Compound & Space group & System & Method & Remark & Result & experimental value \\
\hline
orthorhombic Sr$_{5}$CaSnGeO$_{2}$ & #38 & - & PBEsol & - & volume 25.0 Å³/atom & - \\
rhombohedral InGa$_{3}$P$_{4}$ & #160 & neutral gallium vacancy (site 3 of 3), 32-atom simulation cell & PBE & - & calculated widest gap near the Fermi level 0.758 eV; calculated gap between filled and empty levels 0.000 eV & - \\
rhombohedral InAlSb$_{2}$ & #160 & (11-20) surface, 4.5 Å thick film & PBE & - & electron affinity 3.47 eV & - \\
monoclinic HfZrTi$_{2}$Mo$_{2}$N$_{6}$ & #6 & - & PBE & - & volume 10.6 Å³/atom & - \\
monoclinic Sc$_{2}$B$_{2}$S$_{5}$O & #5 & - & MACE-MPA-0 (machine-learned potential) & - & volume 17.2 Å³/atom & - \\
TaPbSe2 & P-6m2 & (11-20) surface, 7.0 Å film & PBE & - & surface energy 0.76 J/m2 & - \\
thortveitite-type In2Ge2O7 & C2/m & - & HSE06@PBE & - & calculated smallest direct gap 3.768 eV & band gap = 4.43 eV \\
BiSbTe$_{3}$ & - & neutral antimony vacancy in a sheet, supercell size: 20 atoms, reference: pure elements & r²SCAN & doubtful: it includes the strain energy of another functional's geometry & formation energy 1.81 eV & - \\
tetragonal RuCuAl$_{4}$ & #123 & - & PBE & - & bulk modulus 107 GPa & - \\
tetragonal Tl$_{4}$In$_{4}$I$_{3}$ClBr$_{4}$ & #107 & - & PBE & - & hole mass (harmonic mean over directions) 0.409 m_e & - \\
monoclinic Mg$_{4}$CdCuO$_{6}$ & #10 & neutral oxygen vacancy (site 4 of 4), 24-atom simulation cell & LDA & doubtful & net spin moment of the cell 0.001 μB & - \\
rhombohedral sodium niobate (NaNbO$_{3}$) & #161 & zinc substitutional on sodium, Zn doping level: 25% & PBE & doubtful & net spin moment of the cell 0.090 μB; largest spin moment on one atom 0.024 μB & - \\
orthorhombic Ir$_{2}$RuFe$_{6}$Ni$_{3}$ & #65 & - & PBEsol & - & formation energy 0.11 eV/atom & - \\
cubic carbon (C) & #227 & substitutional lithium impurity, 1 out of 54 & PBEsol & - & lattice constant a 3.573 Å; mean distance from the doped site to its 4 nearest neighbours 1.792 Å; change in volume per atom 1.647 % & - \\
trigonal Sn$_{2}$GeSe$_{6}$ & #162 & nanosheet, 1-layer & HSE06@PBE & - & calculated band gap 1.09 eV & - \\
IrRhAl2 & P4/mmm & (110) surface, 8.4 Å film & LDA & - & density of states within about 0.2 eV of the Fermi level 0.434 states/eV per atom & - \\
hexagonal GST124 & - & (10-11) surface, 11.2 Å thick film & PBE & - & density of states within about 0.2 eV of the Fermi level 0.401 states/eV per atom & - \\
wurtzite lithium chloride & - & tellurium substitutional on chlorine, 1 out of 24 & LAK & - & net spin moment of the cell 1 μB; largest spin moment on one atom 0.445 μB & - \\
orthorhombic TiTaAl$_{4}$ & #38 & - & RPBE & - & density of states within about 0.4 eV of the Fermi level 0.438 states/eV per atom & - \\
tetragonal ditantalum silicide (Ta$_{2}$Si) & #140 & gallium substitutional on silicon, 1 out of 8 & PBE & - & density of states within about 0.4 eV of the Fermi level 0.597 states/eV per atom & - \\
Ag & R-3m & - & PBEsol & - & density of states within about 0.2 eV of the Fermi level 0.277 states/eV per atom; mean Fermi velocity 12.93 10⁵ m/s & - \\
monoclinic Nb$_{2}$Se$_{3}$ & #11 & (010) surface, 5.2 Å thick film & PBEsol & - & electron affinity 4.48 eV & - \\
orthorhombic Mg$_{2}$Zn$_{2}$SnSiO$_{8}$ & #44 & - & r²SCAN & - & formation energy -2.29 eV/atom & - \\
monoclinic LuScSi$_{2}$O$_{7}$ & #5 & - & PBEsol & - & calculated band gap 4.70 eV & - \\